{"formula": "SnGa₂Te(1 1 0) surface", "sg": "I-42d, No. 122", "case": "10.9 Å film", "xc": "HSE06", "calculated smallest direct gap [eV]": 1.023}
{"formula": "Zn3Se2Te", "sg": "I-4m2", "case": "(100) surface, 8.2 Å film", "xc": "r2SCAN+SOC", "remark": "doubtful: it includes the strain energy of another functional's geometry", "surface energy [J/m^2]": 0.35}
{"formula": "SrH₂S₂", "sg": "P-3m1, No. 164", "case": "free-standing 2D crystal, 4 layers", "xc": "r2SCAN+D4", "conduction band minimum below the vacuum level [eV]": 1.39}
{"formula": "CaZn", "sg": "Pm-3m", "xc": "HSE06", "calculated electronic band gap [eV]": 0.00}
{"formula": "Al₂InP₃(0 1 0) surface", "sg": "Cc, No. 9", "case": "11.9 Å film", "xc": "r2SCAN", "IP [eV]": 5.76}
{"formula": "AuKCl₂(11-20) surface", "sg": "P6₃/mmc, No. 194", "case": "5.0 Å film", "xc": "MS1", "calculated electronic band gap [eV]": 4.16}
{"formula": "Y3Au4Ga2", "sg": "C2/m", "xc": "HISS+SOC", "electronic DOS in a window of about ±0.2 eV centered on the Fermi energy [states/eV per atom]": 0.381}
{"formula": "Cr₅W(1 0 0) surface", "sg": "C2/m, No. 12", "case": "8.6 Å film", "xc": "HSE12s", "remark": "doubtful: it includes the strain energy of another functional's geometry", "surface energy [J/m^2]": 3.93}
{"formula": "GaIr₂CaSi", "sg": "P4/nmm, No. 129", "xc": "r2SCAN", "average volume per atom [Å³/atom]": 17.2}
{"formula": "In8As7Sb", "sg": "P-4m2", "case": "neutral As-on-In antisite (next to 3 As and 1 Sb), 32-atom cell, from the pure elements", "xc": "SG4", "remark": "doubtful: it includes the strain energy of another functional's geometry", "formation energy [eV]": 1.45}
{"formula": "VOF2", "sg": "Imm2", "case": "sheet, 2 layers", "xc": "rev-vdW-DF2", "IP [eV]": 6.74}
{"formula": "ordered BeGeP₀.₅Sb₀.₅As", "sg": "C2, No. 5", "xc": "MACE-MPA-0+D3(BJ) (machine-learned potential)", "E_f [eV atom⁻¹]": -0.10}
{"formula": "Ir₄Sc₅Mg(1 1 0) surface", "sg": "P4/mmm, No. 123", "case": "6.6 Å film", "xc": "HISS", "WF [eV]": 4.00}
{"formula": "SnIn₆Ca", "sg": "P4/mmm, No. 123", "case": "neutral Ca-site vacancy, 32-atom cell", "xc": "HSE06", "remark": "doubtful", "electronic DOS in a window of about ±0.4 eV centered on the Fermi energy [states/eV per atom]": 0.381}
{"formula": "Sn₂MgO₃", "sg": "Pmmn, No. 59", "xc": "LAK", "calculated largest energy gap near the Fermi level [eV]": 1.247, "calculated ε(lowest unoccupied) − ε(highest occupied) [eV]": 1.247}
{"formula": "Na₃Sr₂CaSb₂Bi", "sg": "Amm2, No. 38", "xc": "HISS", "calculated smallest direct gap [eV]": 1.545, "mh* (harmonic average over directions) [m₀]": 0.321}
{"formula": "K3ScH4F2", "sg": "P-1", "xc": "evGW0@PBEsol", "calculated electronic band gap [eV]": 6.78}
{"formula": "Al₂CuAu₇(1 0 0) surface", "sg": "I4/mmm, No. 139", "case": "6.2 Å film", "xc": "r2SCAN", "remark": "doubtful", "electronic DOS in a window of about ±0.2 eV centered on the Fermi energy [states/eV per atom]": 0.321}
{"formula": "ZnAgPd₂", "sg": "Fm-3m, No. 225", "case": "Fe atom occupying a Pd lattice site, 1 in 16", "xc": "r2SCAN", "electronic DOS in a window of about ±0.4 eV centered on the Fermi energy [states/eV per atom]": 0.270, "DOS spin polarization near EF [%]": -9.12, "net spin magnetic moment per cell [Bohr magnetons]": 2.853, "largest single-site spin moment (m_max) [Bohr magnetons]": 3.172}
{"formula": "Cr₂ZnTe₄", "sg": "Fd-3m, No. 227", "case": "neutral Zn self-interstitial, 28-atom cell", "xc": "HSE06", "electronic DOS in a window of about ±0.4 eV centered on the Fermi energy [states/eV per atom]": 0.154, "DOS spin polarization near EF [%]": 95.73, "net spin magnetic moment per cell [Bohr magnetons]": 25.98, "largest single-site spin moment (m_max) [Bohr magnetons]": 3.654}
{"formula": "H₄MnS₂Cl₂", "sg": "C2/m, No. 12", "xc": "SCAN", "remark": "doubtful: it includes the strain energy of another functional's geometry", "E_f [eV atom⁻¹]": -0.61}
{"formula": "Al₅RuMo₂", "sg": "P4/mmm, No. 123", "case": "neutral Al-on-Mo antisite defect (next to 12 Al), 32-atom cell", "xc": "PBEsol", "electronic DOS in a window of about ±0.4 eV centered on the Fermi energy [states/eV per atom]": 0.682}
{"formula": "Zn₆Au₂Pd", "sg": "C2/m, No. 12", "xc": "BLYP", "electronic DOS in a window of about ±0.2 eV centered on the Fermi energy [states/eV per atom]": 0.208}
{"formula": "Rb₂TeBr₄I₂", "sg": "I4/m, No. 87", "case": "Se atom occupying a Br lattice site, 1 in 20", "xc": "HSE06", "calculated largest energy gap near the Fermi level [eV]": 1.248, "calculated ε(lowest unoccupied) − ε(highest occupied) [eV]": 1.039, "net spin magnetic moment per cell [Bohr magnetons]": 1, "largest single-site spin moment (m_max) [Bohr magnetons]": 0.591}
{"formula": "gillardite (H₆Cu₃NiO₆Cl₂)", "case": "neutral Cu-site vacancy, 36-atom cell", "xc": "PBEsol", "remark": "doubtful: the moment doesn't fit the electron count, so bands are partly filled on this k-mesh", "electronic DOS in a window of about ±0.4 eV centered on the Fermi energy [states/eV per atom]": 0.221, "DOS spin polarization near EF [%]": 5.84, "net spin magnetic moment per cell [Bohr magnetons]": 1.115, "largest single-site spin moment (m_max) [Bohr magnetons]": 0.688}
{"formula": "HfTeSe₄", "sg": "C2/m, No. 12", "case": "neutral Te-site vacancy, 36-atom cell, from the pure elements", "xc": "optB88-vdW", "remark": "doubtful: the cell, or its vacuum, may be too small for this result", "formation energy [eV]": 1.19}
{"formula": "InSnBi", "case": "(100) film, about 9 Å thick, with Hg for the outermost In", "xc": "vdW-DF", "calculated electronic band gap [eV]": 0.00}
{"formula": "BaSc2Te4", "sg": "Cmcm", "case": "Cd substituting for Sc, 1 in 8", "xc": "r2SCAN", "ΔE_sub [eV]": 3.29}
{"formula": "In₂Au₃Pd", "sg": "C2/m, No. 12", "xc": "r2SCAN", "electronic DOS in a window of about ±0.4 eV centered on the Fermi energy [states/eV per atom]": 0.287}
{"formula": "titanium diselenide (TiSe₂)", "sg": "P-3c1, No. 165", "case": "free-standing 2D crystal, 2 layers", "xc": "MS1", "conduction band minimum below the vacuum level [eV]": 5.34}
{"formula": "MgNiSn2", "sg": "Cmmm", "case": "(100) surface, 4.6 Å film", "xc": "LDA", "electronic DOS in a window of about ±0.2 eV centered on the Fermi energy [states/eV per atom]": 0.605}
{"formula": "InGaAl3P5", "sg": "R3m", "case": "(11-20) surface, 7.8 Å film", "xc": "LAK", "IP [eV]": 5.95}